DFT results

DFT-PBEsol run on intermetallic Pd2NiAu (P4/mmm), (1 1 0)-oriented surface, d_slab = 5.9 Å finished: density of states within about 0.2 eV of the Fermi level = 1.342 states/eV per atom, spin polarisation near the Fermi level = -65.16 %, largest spin moment on one atom = 0.978 μB
LDA+SOC run on Pd2NiF8 (palladium nickel fluoride) (C2/m), (1 0 0)-oriented surface, d_slab = 4.5 Å (remark: not the ground state) finished: density of states within about 0.2 eV of the Fermi level = 1.017 states/eV per atom, largest spin moment on one atom = 0.734 μB, largest orbital moment on one atom, in size = 0.086 μB
DFT-r2SCAN run on Al3Au2IrZrHf2 (Amm2), (0 1 0)-oriented surface, d_slab = 5.8 Å finished: density of states within about 0.2 eV of the Fermi level = 0.693 states/eV per atom
DFT-PBEsol run on intermetallic Mn2Zn5 (C2/c), (1 0 0)-oriented surface, d_slab = 11.7 Å (remark: not the ground state) finished: density of states within about 0.2 eV of the Fermi level = 0.666 states/eV per atom, spin polarisation near the Fermi level = -49.06 %, largest spin moment on one atom = 2.921 μB
OFR2 run on intermetallic TaW2Mo2 (R-3m), (0001)-oriented surface, d_slab = 9.1 Å finished: density of states within about 0.2 eV of the Fermi level = 0.862 states/eV per atom
DFT-PBEsol run on CrMn2Si (chromium manganese silicide) (P4/mmm), (1 1 0)-oriented surface, d_slab = 5.9 Å (remark: doubtful) finished: density of states within about 0.2 eV of the Fermi level = 0.860 states/eV per atom, spin polarisation near the Fermi level = -58.85 %, largest spin moment on one atom = 1.728 μB
optB88-vdW run on Ca3Ir4Sn4 (I-43m), (100) surface, 8.0 Å film finished: density of states within about 0.2 eV of the Fermi level = 0.697 states/eV per atom
DFT-HSE06 run on intermetallic ScTi4Ir5 (P4/mmm) finished: density of states within about 0.2 eV of the Fermi level = 0.502 states/eV per atom
DFT-PBEsol run on intermetallic CaAg2In, slab cut parallel to the (10-10) plane, ca. 8 Å thick, in the ordered crystal's own setting, outermost Ag sites occupied by Cu finished: density of states within about 0.2 eV of the Fermi level = 0.480 states/eV per atom
DFT-HSE06 run on BaPtAl2 (Cmcm), (001) surface, 7.3 Å film (remark: doubtful) finished: density of states within about 0.2 eV of the Fermi level = 0.581 states/eV per atom
vdW-DF2 run on LaO2 (lanthanum oxide) (P-1), (1 0 0)-oriented surface, d_slab = 8.8 Å finished: density of states within about 0.2 eV of the Fermi level = 0.592 states/eV per atom
DFT-PBEsol run on Ti2WCo3Ge3 (Amm2), (010) surface, 15.7 Å film finished: density of states within about 0.2 eV of the Fermi level = 0.851 states/eV per atom, spin polarisation near the Fermi level = -12.91 %, largest spin moment on one atom = 1.014 μB
BEEF-vdW run on Nb2WTiC4 (niobium tungsten titanium carbide) (R3m) finished: density of states within about 0.2 eV of the Fermi level = 0.363 states/eV per atom
DFT (LDA) run on MnGeS4 (C2/m), freestanding sheet, 1 ML finished: density of states within about 0.2 eV of the Fermi level = 0.262 states/eV per atom, spin polarisation near the Fermi level = 6.95 %, largest spin moment on one atom = 2.614 μB
DFT-PBEsol run on ordered Ba0.5Sr0.5Al (Cmcm), (1 1 0)-oriented surface, d_slab = 8.8 Å finished: density of states within about 0.2 eV of the Fermi level = 1.143 states/eV per atom
DFT-PBEsol run on Ta4FePt (P4/mcc), (101) surface, 3.9 Å film finished: density of states within about 0.2 eV of the Fermi level = 1.134 states/eV per atom